crystal  system  theory  remark  result
a free-standing (010) film of 6 cation layers cut from polar orthorhombic (Pca21) Hf0.5Zr0.5O2  polar axis c, Hf and Zr in alternate planes, with 1 × (3 O replaced by 2 N) on each face per 27 Å² cell  r²SCAN+rVV10  not checked against measurements  mean bond length of N bound to 4 cations (at the face with the higher vacuum level) 2.17 Å; mean Bader charge of N bound to 4 cations (at the face with the higher vacuum level) -1.72 e; mean bond length of O bound to 2 cations (at the face with the higher vacuum level) 2.02 Å; mean Bader charge of O bound to 2 cations (at the face with the higher vacuum level) -1.30 e
unsupported (111) nanosheet comprising 5 cationic layers of m-HfO₂ (P21/c)  surface substitution 3 O → 2 N, coverage 1 per 49 Å² on each side  r²SCAN+rVV10  not checked against measurements  mean bond length of N bound to 4 cations (at the surface) 2.13 Å; mean Bader charge of N bound to 4 cations (at the surface) -1.70 e; mean bond length of O bound to 2 cations (at the surface) 2.05 Å; mean Bader charge of O bound to 2 cations (at the surface) -1.32 e; mean bond length of O bound to 3 cations (at the surface) 2.17 Å; mean Bader charge of O bound to 3 cations (at the surface) -1.34 e
unsupported (010) nanosheet comprising 6 cationic layers of m-ZrO₂ (P21/c)  NH groups replacing surface oxygen one for one, 2 per 27 Å² on each face  r²SCAN+rVV10  not checked against measurements  mean bond length of N bound to 4 cations (at the surface) 2.18 Å; mean Bader charge of N bound to 4 cations (at the surface) -1.70 e; mean bond length of NH2 bound to 2 cations (at the surface) 2.31 Å; mean Bader charge of NH2 bound to 2 cations (at the surface) -0.66 e; mean bond length of O bound to 2 cations (at the surface) 2.00 Å; mean Bader charge of O bound to 2 cations (at the surface) -1.28 e
free-standing (0001) film of 5 cation layers cut from layered hexagonal (P63/mmc) GaN  hkl relative to a 3.3 Å × 3.3 Å × 4.7 Å cell, unpassivated  r²SCAN+rVV10  not checked against measurements  mean bond length of N bound to 4 cations (at the surface) 2.01 Å; mean Bader charge of N bound to 4 cations (at the surface) -1.61 e
free-standing wz-AlN(0001) (bulk space group P6_3mc, thickness of 6 cation layers)  uncovered surfaces  r²SCAN+rVV10  not checked against measurements; it may have no barrier to the lower form; only metastable  mean bond length of N bound to 4 cations (at the polarization's positive face) 1.89 Å; mean Bader charge of N bound to 4 cations (at the polarization's positive face) -2.55 e